TaTi3Si3Ge in Pm, no. 6; PET-OMat-S (machine-learned potential) (remark: without LO-TO splitting); maximum zone-center phonon frequency (no LO-TO splitting): 430 cm-1
HgPbS2 in P3m1, no. 156; rev-vdW-DF2; harmonic average of the effective mass of holes over crystal directions: 0.684 m_e